We ran r2SCAN+rVV10 on the etch step *Ti + *OH + HF(g) + NH3(g) → *Ti-F + H2O(g) + NH3(g) (HF turning OH into H2O, with NH3 as the proton's relay, with its F going to Ti) on hydroxylated tetragonal SrTiO3 (001), SrO termination, with bridging OH (shared by two Sr) at 3.3 per nm² and lattice OH at 3.3 per nm² (1.21 nm² cell) (remark: not checked against measurements; a better way to the gas may need less; the surface is metastable, as it has a lower form) and found that its desorption energy of the two gaseous products together is 1.46 eV. When the etch step *Ta + *OH + HCl(g) + H2O(g) → *Ta-Cl + H2O(g) + H2O(g) (HCl turning OH into H2O, with H2O as the proton's relay) on amorphous Ta2O5 with 4.7 OH per nm² (at a site with one Ta that starts bonded to O at 1.90, O at 1.90, O at 1.90, O at 2.04, O at 2.09 and O at 2.10 Å, 1.27 nm² cell) is calculated with HSE06-D3(BJ)//r2SCAN+rVV10 (remark: not checked against measurements; a better way to the gas may need less; one patch of a glass that a learned potential made; the surface is metastable, as it has a lower form), the desorption energy E_des of both gas-phase products is 1.80 eV. When the etch step *Al + *OH + HCl(g) + H2O(g) → *Al-Cl + H2O(g) + H2O(g) (HCl turning OH into H2O, with H2O as the proton's relay) on AlN(0001) with 0.75 ML OH and 0.25 ML H2O on the top-layer Al sites (1.00 nm² cell) is calculated with HSE06-D3(BJ)//r2SCAN+rVV10 (remark: not checked against measurements; a better way to the gas may need less; other bonds change too; the polar slab has an unscreened field; the product has a lower form; the product is barely a minimum; the surface is metastable, as it has a lower form), the desorption energy E_des of both gas-phase products is 2.65 eV. When the etch step (*O)SiF3 + HF(g) + NH3(g) → *OH + NH3(g) + SiF4(g) (HF breaking the last Si-O back bond, with NH3 as the proton's relay; once the site has reacted with 2 HF) on OH-covered amorphous SiO2 (4.1 nm⁻²) (at a site where one Si atom starts bonded to F at 1.57, F at 1.57, F at 1.57, O at 1.59 Å, 1.45 nm² cell) is calculated with rev-vdW-DF2//r2SCAN+rVV10 (remark: not checked against measurements; one patch of a glass that a learned potential made; one site of one small amorphous model; the surface is metastable, as it has a lower form), the desorption energy of the two gaseous products together is 0.82 eV.